DFT results

Formula  Symmetry  Case  Functional  Energy relative to the unstrained structure [meV per atom]  Average in-plane stress (tensile positive) [GPa]
Si3 Sn1  P3m1  (0001) biaxial strain, ε = -2.4%  vdW-DF-cx  14.93  -4.250